DFT results

A surface Si atom (bonded to H and 2 Si, and to S of the adsorbate; 0.1 Å above the adsorbate-free surface's top heavy atom) beside reacted SO2 (inserted into a surface Si-Si bond) on (2×1)-reconstructed Si(100) surface with each dimer atom capped by one H (coverage 0.85 per nm²) was studied in HSE06 ΔSCF on r²SCAN+rVV10 geometries (remark: its lab check passed, but had no case like this; other products may be lower), where its Si 2p3/2 binding energy (referenced to the vacuum level of the adsorbate-free surface, calibrated to one measured line) equals 104.36 eV and its Si 2p3/2 core-level shift with respect to the substrate line equals 0.45 eV.
A surface Si atom (bonded to 3 O, and to O of the adsorbate; 1.5 Å below the adsorbate-free surface's top heavy atom) beside reacted O3 (split into CH3O (with CH3 from the slab, with no bond to the surface) and O2 (on C and Si)) on a-SiO2 with CH3 bonded to surface Si at 4.1 groups/nm² (coverage 0.69 per nm²) was studied in r²SCAN ΔSCF on r²SCAN+rVV10 geometries (remark: its lab check passed, but had no case like this; one small patch, and a learned potential made the glass; other products may be lower), where its Si 2p3/2 binding energy (referenced to the vacuum level of the adsorbate-free surface, calibrated to one measured line) equals 107.94 eV, its Si 2p3/2 core-level shift with respect to the substrate line equals -0.15 eV, its initial-state contribution to the Si 2p3/2 core-level shift relative to the substrate peak equals -0.22 eV and its screening component of the substrate-referenced silicon 2p3/2 binding-energy shift equals 0.07 eV.